DFT results

amorphous InGaZnO$_4$ cooled from the melt at 3 K/ps, Ga atom (bonded to 4 O; 3.48 Å from the defect) at an O vacancy (charge +2; the missing O was bonded to 3 In; nearest metals In at 1.9 Å, In at 2.3 Å, In at 2.3 Å, Ga at 3.0 Å and Ga at 3.5 Å) / r²SCAN (remark: such values missed their lab check; a learned potential made the glass) / C_Q(⁷¹Ga): 10.3 MHz / electric-field-gradient (EFG) asymmetry η: 0.69